Calculated properties

| Compound | Space group | Case | Theory | Remark | Result |
|---|---|---|---|---|---|
| quartz (silicon dioxide) | #154 | vacant O site, net magnetization 1 μB (q = +1), 0 μB (q = 0), metastable geometry for q = 0 | HSE06 + one-dimensional multiphonon theory | one charge is never the lowest (negative U); other routes probably dominate; such values missed their lab check badly, and real capture can be far faster | direct multiphonon capture cross-section at 300 K (electron capture at charge +1) 2.3e-15 cm²; direct multiphonon capture cross-section at 150 K (electron capture at charge +1) 2.1e-15 cm²; direct multiphonon capture cross-section at 450 K (electron capture at charge +1) 3.9e-15 cm²; direct multiphonon capture coefficient at 300 K (electron capture at charge +1) 3.9e-08 cm³/s; activation energy of the capture cross-section near 300 K (electron capture at charge +1) 0.02 eV |
| gas-phase reaction AlH(CH3)F → Al(CH2)F + H2 | - | - | transition-state theory on CCSD(T)//PBE0-D3(BJ) with Lindemann falloff | the same calculation in ωB97M-V missed its lab check on main-group rates | log10 of the rate constant in s⁻¹ (300 °C, in 100 Pa of N2) -15.5 |
| RuAl | Pm-3m | Zn on Al's site | DFT (PBEsol) | not checked against measurements | formation energy relative to that of Zn's most stable site (extreme Ru-rich limit, where a native defect costs no energy) 0.00 eV; formation energy relative to that of Zn's most stable site (extreme Al-rich limit, where a native defect costs no energy) 1.37 eV; formation energy relative to that of Zn's most stable site (chemical potentials midway between their two extremes) 0.23 eV |
| intermediate in the aqueous cleavage of the Ti-N bond of Ti(NH2)3-NHTi(NH2)3 (a cluster model of a nitrogen-rich nitride of Ti) by HF2⁻ | - | 3 further explicit waters, etchant at 1 mol/L, a path on which the metal first binds the new group; at this point: with the bond whole and a new group other than water on the metal | B3LYP-D4/C-PCM | - | Ti-N distance (bond to the leaving group) 2.183 Å |
| Ruddlesden-Popper Sr3Ti2O7 | - | (001) film at -2% biaxial strain, space group Ccce | r²SCAN+rVV10 | not checked against measurements | share of O in the valence band edge 0.97; share of Ti in the conduction band edge 0.95 |
| gallium(III) nitride | - | substitutional S impurity at the N site, in the q = +1 charge state | DFT (r2SCAN) | - | displacement of S from the lattice site 0.03 Å |
| initially bare wurtzite ZnO(10-10), after adsorbing 1.5 HCl per nm² | - | 1.34 nm² cell | r²SCAN+rVV10 | from a provisional projection | mean Cl-Zn ICOHP (added Cl bonded to 1 Zn) -2.50 eV; mean Cl-Zn bond order ICOBI (added Cl bonded to 1 Zn) 0.37 |
| titanium mononitride | #225 | unsupported (100) film with a thickness of 0.42 nm, made, 2 monolayers, 300 K, transport along [011] | RPBE on rescaled r²SCAN geometries | not checked against measurements | ballistic conductance per width (Fermi level shifted by -0.2 eV) 6.90 G₀/nm; ballistic conductance per width (Fermi level shifted by -0.1 eV) 6.54 G₀/nm; ballistic conductance per width (Fermi level shifted by +0.1 eV) 8.95 G₀/nm; ballistic conductance per width (Fermi level shifted by +0.2 eV) 9.85 G₀/nm |
| Ir(CH2CHCH2)2 adsorbed on Ir(211) | - | - | rev-vdW-DF2 | this method missed its lab check | formation energy (against Ir(s), CH4(g) and H2(g)) 3.01 eV |
| decomposition of surface-bound AlH₂I to surface-bound AlHI and hydrogen adatom on Cu(111) | - | - | r²SCAN+rVV10//rev-vdW-DF2 | this method puts whole depositions too far uphill; an adsorbate has partly split | reaction energy (each species adsorbed separately) -0.11 eV |
| clean Mo(110) | - | reaction [C6H17N2Si]* + MoCp2H2 → H* + [C6H17N2Si]MoH(C5H5)2* (MoCp2H2 = bis(cyclopentadienyl)dihydridomolybdenum) at a full inhibitor layer of bis(dimethylamino)dimethylsilane (bound by SiMe2(NMe2)2 → SiC6H17N2* + ½ H2; 2.0 per nm²), simulation cell cross-section 1.54 nm² | rev-vdW-DF2//r²SCAN+rVV10 | not checked against measurements; a structure isn't fully relaxed; from a constrained structure, not a true saddle; other bonds change too | transition-state energy (relative to the separated reactants) 2.45 eV; activation barrier (from the adsorbed state) 3.07 eV |
| intermediate on the gas-phase potential energy surface for RhCl(CO)₂ + SiH₂Cl₂ → Rh(SiHCl₂)(CO)₂ + HCl | - | multiplicity 1, with Rh–Cl (breaking) and Rh–Si (forming) as its only reacting bonds | ωB97X-D3(BJ) | - | H-Cl distance (bond that the reaction forms) 3.83 Å; H-Cl Mayer bond order (bond that the reaction forms) 0.04 |
| one Ti atom on free-standing monolayer InSe with one Se vacancy in the upper face | - | - | rev-vdW-DF2 on r²SCAN+rVV10 geometries | not checked against measurements; from below, a trap on the path costs more to leave; leaving the opening costs more | barrier to pass through the sheet from where it lands (from above) 0.52 eV; barrier to pass through the sheet from where it lands (from below) 0.65 eV |
| the second transition state in the aqueous cleavage of the Ge-O bond of Ge(OH)3-OSiH3 (a cluster model of SiGe's oxide) by H2SO4 | - | 3 further explicit waters, etchant at 1 mol/L, its parts already together, associative path; at this point: H transfer | ωB97M-V/SMD//B3LYP-D4 | - | Ge-O Wiberg bond order (bond to the leaving group) 0.48; intrinsic atomic orbital charge on the central Ge 1.75 e; intrinsic atomic orbital charge on the leaving O -0.89 e |
| Si–O bond cleavage in Si(OH)₂F-OSi(OH)₃ (a cluster model of SiO₂) by OH⁻ in aqueous solution | - | no further explicit waters, etchant at 1 mol/L, associative path | r²SCAN-D4/SMD//B3LYP-D4 | this method missed its lab check; with so few waters the separated reactants lie too high, so the etchant seems too reactive | Gibbs energy barrier at 25 °C (largest rise from the reactants or any minimum reached first) 36.5 kJ/mol; log10 of the Eyring rate per bond in s⁻¹ (25 °C, 1 mol/L of etchant) 6.4 |
| hydroxylated m-ZrO₂(1̄11) with 4.5 bridging OH/nm² | - | reaction butanal → butanal* (bound by its C and its O), simulation cell cross-section 1.33 nm² | ωB97M-V//r²SCAN+rVV10 | r2SCAN+rVV10 missed its lab check on barriers | transition-state energy (relative to the separated reactants) -1.06 eV |